We ran PBEsol on the band of the rock of CH3 bonded to N (the lower in wavenumber of 2 such; 2 modes per cell) at the reacting site before the step N-Hf(NH2)(NEtMe)2* + NH3 → N-Hf(NH2)2(NEtMe)* + HNEtMe (earlier: Hf(NEtMe)4 binds at N-H and loses NEtMe as HNEtMe, then NH3 replaces the grafted group's NEtMe with NH2, releasing HNEtMe) on β-Si3N4(0001) with 6.0 NH2 and 6.0 NH per nm² (1.5 nm² cell) (remark: not checked against measurements; rough, from few k-points) and found that its in-plane IR intensity per cell (x + y) is 7.9 km/mol.